Computed values

Sn$_{5}$V$_{6}$O$_{24}$ [#146] by DFT-r2SCAN -> density 3.79 g/cm^3, decomposition energy ΔE$_{d}$ (compound minus competing phases) 44 meV/atom, cohesion energy 5.39 eV/atom